Q: What does HSE06 on r²SCAN geometries give for a Zn atom (neighbours O at 1.89, 2.08, 2.10 and 2.13 Å; nearest metal Zn at 3.02 Å; 4.87 Å from the defect) at an O vacancy (charge +1; the missing O was bonded to 2 In and 1 Zn; nearest metals In at 2.0 Å, In at 2.5 Å, Zn at 2.7 Å, Ga at 3.3 Å and In at 3.6 Å) in InGaZnO4 (amorphous, low density, 4.75 g/cm³) (remark: a learned potential made the glass; this form is never the stable one in HSE06)?
A: The net s spin on the atom (in its PAW sphere) is 0.002 electrons, the net p spin on the atom (in its PAW sphere) is 0.002 electrons and the net d spin on the atom (in its PAW sphere) is 0.001 electrons.

Q: What does DFT-r2SCAN give for a Ga atom (neighbours O at 1.82, 1.83, 1.84 and 1.88 Å; nearest metal Zn at 2.99 Å; 4.72 Å from the defect) at an O vacancy (charge +1; the missing O was bonded to 3 Ga; nearest metals Ga at 1.8 Å, Ga at 2.0 Å, Ga at 2.1 Å, Zn at 3.3 Å and Zn at 3.6 Å) in a-GaZnO (Ga:Zn = 1:1) (remark: a learned potential made the glass; this form is never the stable one in HSE06)?
A: The net s spin on the atom (in its PAW sphere) is 0.004 electrons, the net p spin on the atom (in its PAW sphere) is 0.003 electrons and the net d spin on the atom (in its PAW sphere) is 0.001 electrons.